Simulation summary

When the (110) surface of In3Ga2Te5 [I4/mmm] (9.1 Å film) is calculated with HSE (remark: doubtful: it includes the strain energy of another functional's geometry), the surface energy is 0.21 J/m².
When a sheet of Hf2PtSe3Te3 is calculated with HISS+SOC, the IP is 5.17 eV.
When Pt7Ni2 [P-31m] is calculated with GGA-PBEsol, the magnetic moment per atom is 0.36 μB per atom.
When Mn_Ge in pyrochlore In2Ge2O7 (1 in every 8 substituted) is calculated with r²SCAN+rVV10, the total magnetization of the cell is 3 μ_B and the maximum atom-resolved spin moment is 2.659 μ_B.